Y₂ScCu₃O₆ (#12); WC (remark: doubtful: it includes the strain energy of another functional's geometry); energy relative to the composition-weighted average of ScCuO₂ and YCuO₂ in their R3̄m forms 10.59 meV atom⁻¹